Simulation summary

Compound & Space group & System & Functional & Remark & Result \\
\hline
AlB2 & P6/mmm & +2.25% biaxial strain in the (10-10) plane, other dimensions held & WC & - & min. optical phonon freq. at Γ (imag. as negative) 257.9 1/cm \\
soda niter (sodium nitrate) & - & -3% biaxial strain in the (0001) plane & PBE+D3 & - & min. optical phonon freq. at Γ (imag. as negative) 29.12 1/cm \\
Cu2LaPS2 & I4/mmm & - & MACE-MPA-0 (machine-learned potential) & - & min. optical phonon freq. at Γ (imag. as negative) -26.38 1/cm \\
In2PAs & P3m1 & - & PBE & - & min. optical phonon freq. at Γ (imag. as negative) 44.63 1/cm \\
CSiO4 & P-6m2 & - & PBEsol & - & min. optical phonon freq. at Γ (imag. as negative) -287.2 1/cm; average ε∞ 2.352; long-wavelength index of refraction (isotropic average) 1.534; linear birefringence (e-ray index minus o-ray index) 0.012 \\
ordered Mg0.5Zn0.5Se & P6_3mc & +1.2% biaxial strain in the (0001) plane & PBE & - & min. optical phonon freq. at Γ (imag. as negative) 34.01 1/cm \\
4H-Ge & P63/mmc & +2% biaxial strain in the (0001) plane & Tersoff (force field) & - & min. optical phonon freq. at Γ (imag. as negative) 72.44 1/cm \\
Cu3Au-type ZnPt3 & - & - & PET-OMAD-S (machine-learned potential) & - & min. optical phonon freq. at Γ (imag. as negative) 110.8 1/cm \\
Zr2CaSrO6 & Fm-3m & - & PBEsol & - & min. optical phonon freq. at Γ (imag. as negative) -216.0 1/cm \\
IrCo2Ni & P4/mmm & at 4 GPa & PBE & - & min. optical phonon freq. at Γ (imag. as negative) 121.9 1/cm \\
SnFeBa2O6 & Cmmm & - & PET-OMat-S (machine-learned potential) & doubtful & min. optical phonon freq. at Γ (imag. as negative) 94.21 1/cm \\
Hf2TiIrSi4 & Pm & - & PET-OMAD-S (machine-learned potential) & - & min. optical phonon freq. at Γ (imag. as negative) 70.53 1/cm \\